## trigonal ordered Hf0.5Ti0.5Te2 [P-3m1, #164], neutral tellurium vacancy defect (site 1 of 4), 36 atoms/cell
r²SCAN+D3(BJ) results
density of states N(E) averaged over approximately EF ± 0.4 eV: 0.464 states/eV per atom

## monoclinic B2Ba2Pt7Sr [C2/m, #12], neutral boron vacancy defect, 36-atom supercell, elemental reference states
DFT-HSE06 results
remark: doubtful: it includes the strain energy of another functional's geometry
formation energy: 1.5 eV

## orthorhombic GeSi5W3 [Fmm2, #42]
r²SCAN+D3(BJ) results
density of states N(E) averaged over approximately EF ± 0.4 eV: 0.115 states/eV per atom

## monoclinic MoS6WZr [Cm, #8], ultrathin sheet, N = 2 layers
r²SCAN+D3(BJ) results
remark: doubtful
electron affinity χ: 5.9 eV

## monoclinic Bi3In8P5 [C2, #5]
BLYP results
remark: doubtful: it includes the strain energy of another functional's geometry
enthalpy of mixing ΔH_mix from the P42/mnm end members InBi and InP: 73.73 meV/atom

## orthorhombic S3SeVW [Imm2, #44], neutral selenium-on-tungsten antisite defect, 24-atom supercell, elemental reference states
rVV10 results
formation energy: 5.7 eV

## BaTiO3 [C2/c], (001) surface, 11.9 Å film
DFT-r2SCAN results
calculated electronic band gap: 4.4 eV
measured: bulk BaTiO3 (tetragonal, P4mm): band gap 3.2 eV

## monoclinic NbS7SeW3 [Cm, #8], ultrathin sheet, 1-layer-thick film
r²SCAN+D3(BJ) results
formation enthalpy: -0.9 eV atom⁻¹

## tetragonal Ag3Ba2Ge3InLi [P-4m2, #115]
PET-OMat-S (machine-learned potential) results
θD from the mean sound velocity: 196.2 K

## orthorhombic Se3TaTl [Pnma, #62], (001) facet, film thickness 14.7 Å
DFT-r2SCAN results
surface formation energy: 0.1 J/m²

## tetragonal ordered Hf2Ge0.5Si0.5 [I422, #97], (100) facet, film thickness 9.8 Å
PET-OMat-S (machine-learned potential) results
surface formation energy: 2.3 J/m²

## orthorhombic Cd5Se5TeZn [Pmm2, #25], indium at the cadmium position (site 5 of 5), substitution level 1/10
DFT-HSE06 results
calculated maximum bandgap in the neighbourhood of the Fermi energy: 0.795 eV
calculated occupied-unoccupied gap: 0.000 eV

## tetragonal Au3Sb2Sn [I4/mmm, #139], neutral gold vacancy defect (next to 5 Sb and 1 Sn), 30 atoms/cell
HISS results
density of states N(E) averaged over approximately EF ± 0.4 eV: 0.326 states/eV per atom

## orthorhombic In5Sc3 [Cmmm, #65], neutral indium vacancy defect (site 1 of 3), 32 atoms/cell
DFT-r2SCAN results
mean outward displacement of first-shell atoms from the defect site: -0.054 Å
largest displacement magnitude among host-lattice atoms: 0.127 Å

## trigonal F6Hg2Nb [P-31m, #162]
DFT-PBEsol results
remark: without LO-TO splitting
top zone-centre optical mode: 657 cm⁻¹

## Bi2Sb2STe5 [Cm]
SevenNet-l3i5+D3(BJ) (machine-learned potential) results
volume: 31 Å^3/atom

## HfZr2MoC4 [P-1], Ge substituting for C (next to 2 Hf, 1 Mo and 3 Zr), 1 in 16
DFT-r2SCAN results
density of states N(E) averaged over approximately EF ± 0.4 eV: 0.327 states/eV per atom

## cubic Fe4GaSc [F-43m, #216]
DFT-HSE06 results
density of states N(E) averaged over approximately EF ± 0.4 eV: 0.373 states/eV per atom
spin polarisation near the Fermi level: -15.79 %
max. atomic spin moment ms: 2.979 μ_B

## tetragonal AsGaIn4P4 [I-4m2, #119]
DFT-HSE06 results
calculated direct band gap: 1.307 eV
hole conductivity effective mass (directional harmonic mean): 0.182 m_0

## monoclinic O5Sc6 [C2/m, #12], nitrogen at the oxygen position (site 3 of 3), substitution level 1/15
r²SCAN+D3(BJ)-ATM results
remark: doubtful: it includes the strain energy of another functional's geometry
substitution energy E_sub: 1.5 eV

## tetragonal Al3MoRu4 [P4/mmm, #123], neutral molybdenum vacancy defect, 32 atoms/cell
r²SCAN+D3(BJ) results
density of states N(E) averaged over approximately EF ± 0.4 eV: 0.597 states/eV per atom

## YFBr2, neutral Y vacancy in a sheet, 36-atom cell
DFT-PBEsol results
electron affinity χ: 6.5 eV

## tetragonal AlAs4Ga2In [I-4, #82], neutral aluminum-on-indium antisite defect, 32 atoms/cell
DSH results
calculated maximum bandgap in the neighbourhood of the Fermi energy: 1.689 eV
calculated occupied-unoccupied gap: 1.689 eV

## rhombohedral AgBa2Sr [R3m, #160]
DFT-PBEsol results
bulk modulus B0: 11 GPa

## monoclinic Al2Ga3InN6 [C2, #5], (100) facet, film thickness 4.8 Å
HISS+SOC results
calculated direct band gap: 3.067 eV

## FeNi2 [Cmcm], (001) surface, 8.7 Å film
r²SCAN+rVV10 results
density of states N(E) averaged over approximately EF ± 0.2 eV: 0.632 states/eV per atom
spin polarisation near the Fermi level: -56.63 %
max. atomic spin moment ms: 3.316 μ_B

## tetragonal Al2Fe2IrRhTi2 [P-4m2, #115], neutral titanium-on-rhodium antisite defect, 32 atoms/cell
DFT-PBEsol results
total spin magnetic moment of the cell: 1 μ_B
max. atomic spin moment ms: 0.430 μ_B

## Zr3TiVN5 [Imm2], (010) surface, 8.9 Å film
DFT-PBEsol results
remark: not the ground state; doubtful
magnetization M: 0.0 μB per atom

## orthorhombic GeNiW [Pnma, #62]
DFT-r2SCAN results
density of states N(E) averaged over approximately EF ± 0.4 eV: 0.432 states/eV per atom

## hexagonal ordered Ta0.25Nb0.75Zn3 [P-6m2, #187]
DFT-PBEsol results
density of states N(E) averaged over approximately EF ± 0.4 eV: 0.549 states/eV per atom
highest phonon frequency at q = 0 for the cell used in the calculation: 234.8 cm⁻¹

## tetragonal Nb4RuV [P4/mmm, #123], palladium at the ruthenium position, substitution level 1/4
AM05 results
remark: doubtful: it includes the strain energy of another functional's geometry
substitution energy E_sub: 0.6 eV

## triclinic Cd3Hg3Se2Te4 [P1, #1], bismuth at the tellurium position (4-fold site), substitution level 1/8
DFT-r2SCAN results
calculated maximum bandgap in the neighbourhood of the Fermi energy: 0.344 eV
calculated occupied-unoccupied gap: 0.000 eV